* bare W(110) surface, trichloro(cyclopentadienyl)hafnium adsorbed on a full inhibitor layer of butanethiol (bound by BuSH → C4H9* + S* + ½ H2; 2.7 per nm²), 1.48 nm² cell: optB88-vdW//r²SCAN+rVV10 (remark: not checked against measurements) energy change on adsorption of the intact molecule (negative if bound) -0.91 eV
* clean m-ZrO2(-111), C atom (bonded to 2 H, O and C) of intact adsorbed EtOH, coverage 0.75 per nm²: r²SCAN on r²SCAN+rVV10 geometries ground-state QTAIM charge of C 0.51 e, Bader charge on core-ionised C, counting the hole's positive charge -0.57 e, ΔN_Bader of the adsorbate (core-hole state minus ground state, overestimates charge transfer) 0.15
* dissociation of gaseous IrH(PF3)4⁻ into IrH(PF3)3 and PF3⁻: ωB97M-V//ωB97X-D3(BJ) (remark: not checked against measurements) 0 K dissociation energy 3.01 eV
* SiCl2I2 adsorbed on CsCl-type RuSi(110) with Ru/Si termination: optB88-vdW//rev-vdW-DF2 (remark: the same calculation in rev-vdW-DF2 missed its lab check on binding energies; some starts fell apart, so it may be short-lived) Gibbs adsorption energy within the harmonic approximation at 200 °C and 10 Pa 0.25 eV, Gibbs adsorption energy within the harmonic approximation at 300 °C and 10 Pa 0.51 eV, Gibbs adsorption energy within the harmonic approximation at 400 °C and 10 Pa 0.77 eV
* gaseous Sn(SiH3)2, name: bis(silyl)tin: CCSD(T)//ωB97X-D3(BJ) (remark: not checked against measurements) vertical ionisation energy (VIE) 8.33 eV, first adiabatic ionization energy (cation relaxes to a rearranged structure) 7.44 eV, EA_vert 1.75 eV, adiabatic electron affinity EA_ad 1.93 eV, vertical detachment energy of the anion 2.04 eV
* SiOCH model surface of methylated a-SiO2 (2.8 Si-CH3/nm², 1.4 OH/nm²), reaction O-H* + SiH2I2 → O-SiH2I* + HI, 1.45 nm² cell: rev-vdW-DF2//r²SCAN+rVV10 (remark: not checked against measurements; one patch of a glass that a learned potential made; the slab may have a lower form) reaction energy before product desorption, relative to the separated reactants -0.65 eV, overall energy change of reaction from isolated reactants to isolated products -0.48 eV, energy required to desorb the gaseous product 0.16 eV
* m-HfO2(010) between two W(110) contacts (5.6 extra O/nm²), O atom (bonded to 4 Hf at 2.12 to 2.39 Å; 3.5 Å from the defect's centre; 4.1 Å into the monoclinic HfO2(010) from the electrode's outer plane) at N on O's site (1.7 Å into the monoclinic HfO2(010) from the electrode's outer plane) in a stack: LAK ΔSCF on r²SCAN geometries (remark: atoms' shifts narrowly missed their lab check; one small model of the interface) O 1s binding energy shift with respect to the same atom without the defect -0.11 eV
* 4H-silicon carbide, tungsten replacing silicon (W_Si), on the quasi-cubic site of Si, net spin 0 μB at charge +2 and 1 μB at charge +1: HISS (remark: such values missed their lab check) reorganization energy in charge state +2, from the optimized geometry of charge state +1 0.38 eV, Huang–Rhys factor in charge state +2, starting from the geometry of charge state +1 4.8, effective phonon energy at charge +2, +2/+1 configuration coordinate 70 meV, reorganization energy in charge state +1, from the optimized geometry of charge state +2 0.37 eV, Huang–Rhys factor in charge state +1, starting from the geometry of charge state +2 4.8, effective phonon energy at charge +1, +2/+1 configuration coordinate 69 meV
* cubic titanium nitride (TiN) (Fm-3m), freestanding nanowire (growth direction [100], diameter 1.19 nm), 50 atoms per repeat, as Ti25N25: r²SCAN (remark: this method missed its lab check on elements' work functions) Φ 2.75 eV
* Hf(OEt)4 adsorbed on Mo(110), with half a layer of O in threefold hollows (2×1), coverage 0.55 per nm², intact: vdW-DF2 (remark: not checked against measurements; counts from the monomer, though the vapour can be largely dimers) energy of adsorption, negative when adsorption is favorable -2.35 eV
* I-exchanged Si(111):H (one H per top Si atom) with 2.6 H per nm² converted to I, removal of one surface atom as SiI(g), 1.15 nm² cell: rev-vdW-DF2//r²SCAN+rVV10 (remark: not checked against measurements; an upper bound) ΔE_rem (minimum over sites found, any ligands supplied by the surface) 5.91 eV
* amorphous In-Ga-Zn-O (In:Ga:Zn = 2:3:1), Ga atom (bonded to 5 O; 3.50 Å from the defect) (the lower in coupling of 2 such) at an O vacancy (charge 0; the missing O was bonded to 1 In and 2 Ga; nearest metals Ga at 1.5 Å, Ga at 1.5 Å, In at 2.3 Å, Ga at 2.7 Å and Ga at 3.5 Å): r²SCAN (remark: such values missed their lab check; a learned potential made the glass) ⁷¹Ga quadrupolar coupling constant C_Q -17.9 MHz, EFG asymmetry parameter η 0.30
* clean m-HfO2(-111), C atom (bonded to 3 H and C; 1.8 Å above the adsorbate-free surface's top heavy atom) of intact adsorbed GaEt3, coverage 0.76 per nm²: r²SCAN+rVV10 d_min(C–H) 1.09 Å, maximum bond distance r_max(C–H) 1.10 Å, r(C-C) 1.53 Å
* amorphous InGaZnO4 of low density (4.75 g/cm³), Zn atom (bonded to 4 O; 3.56 Å from the defect) at interstitial H (charge -1; as H on metal; nearest metals Ga at 1.7 Å, In at 2.0 Å, In at 2.4 Å, In at 3.2 Å and Ga at 3.4 Å): LAK on r²SCAN geometries (remark: such values missed their lab check; a learned potential made the glass; usually not the lowest form at this charge) zinc-67 quadrupolar coupling C_Q 22.3 MHz
* gas-phase dissociation GaMe(dmae) → Ga(dmae) + CH3, dmae: 2-dimethylaminoethoxo: B2GP-PLYP-D3(BJ)//ωB97X-D3(BJ) (remark: not checked against measurements) bond dissociation energy at 0 K 1.04 eV
* cleavage of the Si–N bond by aqueous OH⁻ in the Si(NH2)3-NHCH3 cluster model of SiCN, 3 further explicit waters, etchant at 1 mol/L, associative path: ωB97M-V/SMD//B3LYP-D4 (remark: this method missed its lab check) electronic energy of the product complex relative to the isolated reactants -104.2 kJ/mol
* reaction Al(MeCp)I2* → Al(MeCp)I* + I* on Al/Sc-terminated Al3Sc(111): harmonic transition-state theory on r²SCAN+rVV10//rev-vdW-DF2 (remark: the same calculation in rev-vdW-DF2 missed its lab check on barriers) lg(k_fwd/s⁻¹) at 200 °C 11.4, lg(k_fwd/s⁻¹) at 300 °C 11.6, lg(k_fwd/s⁻¹) at 400 °C 11.7, base-10 logarithm of the reactive sticking coefficient at 300 °C 0.0
* anatase TiO2 with 2 W for Ti and 1 Ti vacancy in 8 formula units, lowest arrangement found, stress-free, space group P2, the ideal anatase cell's axes a ≤ b: r²SCAN+rVV10 (remark: not checked against measurements; the cell is polar, so this may be a frozen ferroelectric's response; includes local shifts around the defects) formal-charge ionic polarization 5.1 μC cm⁻²
* non-crystalline Al2O3 with 7.2 surface OH groups per square nanometer, MoO2Cl2 adsorbed on a full inhibitor layer of chlorotrimethylsilane (bound by SiMe3Cl + H* → SiC3H9* + HCl; 2.7 per nm²), 1.11 nm² cell, gas at 10 Pa: transition-state theory on ωB97M-V//r²SCAN+rVV10 (remark: not checked against measurements; one patch of a glass that a learned potential made; the slab has a lower form; with estimated vibrations) base-10 logarithm of the equilibrium fractional coverage of the intact adsorbate at 400 °C, without reactions -9.5
* SiO2 on 4H-SiC(11-20), O atom (bonded to 2 Si at 1.65 Å with an angle of 123°; 0.6 Å into the amorphous SiO2 from the interface) in a stack: HSE (remark: one small model of the interface) ground-state IAO charge of O -0.89 e
* bimolecular oxidative-addition reaction between RhCl(CO)2(g) and HI(g) producing RhHClI(CO)2(g): ωB97X-D3(BJ) ΔS_rxn at 298 K and 1 bar -144.8 J/(mol K), reaction zero-point energy change ΔE_ZPE 9.1 kJ/mol
* bare Ru(0001) surface, (1-ethyl-1,4-cyclohexadiene)(ethylbenzene)ruthenium adsorbed on a full inhibitor layer of aniline (bound by aniline → C6H6N* + ½ H2; 1.9 per nm²), less one molecule per cell,, 1.57 nm² cell, gas at 10 Pa: transition-state theory on optB88-vdW//r²SCAN+rVV10 (remark: not checked against measurements; with estimated vibrations) base-10 logarithm of the equilibrium fractional coverage of the intact adsorbate at 250 °C, without reactions 0.0
* cubic LiAl3 (Pm-3m), missing lithium atom (V_Li): r²SCAN + dilute-defect thermodynamics (remark: not checked against measurements) effective energy of formation of the defect at low temperature, stoichiometric crystal 0.62 eV
* (001)-oriented monoclinic HfO2 on amorphous SiO2, Hf atom (bonded to 5 O at 2.04 to 2.17 Å and 1 Si at 2.79 Å; 2.1 Å from the defect's centre; 1.2 Å into the monoclinic HfO2 from the interface) at an O vacancy (charge 0; 0.5 Å into the monoclinic HfO2 from the interface) in a stack: HSE06 ΔSCF (remark: atoms' shifts narrowly missed their lab check; one small model of the interface; the frozen core made Hf's shifts 21% too large in test molecules) Hf 4f binding energy shift with respect to the same atom without the defect -0.45 eV